Computed values

K4Pt2Te3Se (Cm), +1.6% biaxial strain in the (100) plane | r²SCAN | a-axis length: 8.728 Å | length of lattice vector b: 10.35 Å | c-axis lattice parameter: 7.985 Å | mass density: 5.235 g/cm³ | mean nearest-neighbor separation: 2.943 Å | shortest Pt nearest-neighbour distance: 2.537 Å
NbPt2Ni (No. 139) | HISS | ΘD (elastic): 389.4 K
Cd6S5Se (R3m) | PET-OMAD-S (machine-learned potential) | mean atomic volume: 25 Å³ per atom
TiZr2CrN4 (No. 160) | PET-OMat-S (machine-learned potential) | incompressibility: 230 GPa
CSe2 (No. 136), at p = 1 GPa | HSE06+BSE | binding energy of the lowest Q = 0 exciton: 1.268 eV | first bright exciton energy EX: 1.680 eV
Ba2Ca2Zn2AsPBi2 (Cm) | r²SCAN | calculated band-gap energy: 0.5 eV
ordered In0.375Al0.625As0.375Sb0.625 (No. 160), same cell size and shape as Ga3Al5As3Sb5 | HSE06 | calculated smallest direct gap: 0.587 eV
CoCu2Ni2 (No. 107) | PET-OMat-S (machine-learned potential) | mean atomic volume: 11 Å³ per atom
VSnPtTe6 (No. 8) | LDA (remark: doubtful: it includes the strain energy of another functional's geometry) | heat of formation: -0.2 eV/atom
Zr3IrCoNiAl3 (No. 174), (0001) in-plane biaxial strain of +3.6% | LAK | density of states N(E) averaged over approximately EF ± 0.2 eV: 0.425 states/eV per atom
C10H12Br2CuN4O2 (P-1), at 4 GPa | rVV10 (remark: without LO-TO splitting) | ω_max(Γ): 3152 cm^-1
CsH5P2O8 (No. 2), (100)-plane biaxial strain: +3%, cell clamped out of plane | HSE06 | calculated band-gap energy: 7.5 eV
ordered In0.8Ga0.2P0.4Sb0.6 (No. 5) | PBEsol | a-axis length: 3.097 Å | length of lattice vector b: 39.04 Å | c-axis lattice parameter: 4.144 Å | mass density: 6.822 g/cm³ | mean nearest-neighbor separation: 2.786 Å | β (conventional cell): 111.7 deg
Li4PtO4 (No. 87) | PBEsol (remark: without LO-TO splitting) | ω_max(Γ): 658 cm^-1
CaNi2Pd2In6 (No. 38) | r2SCAN-L | density of states N(E) averaged over approximately EF ± 0.4 eV: 0.418 states/eV per atom
Na2PdS2 (No. 36) | vdW-DF-C09 | hole conductivity effective mass (directional harmonic mean): 1.786 m_0